Computed values

According to vdW-DF2, Sc$_{2}$SSe$_{2}$ in #160 has an energy of formation of -1.8 eV per atom.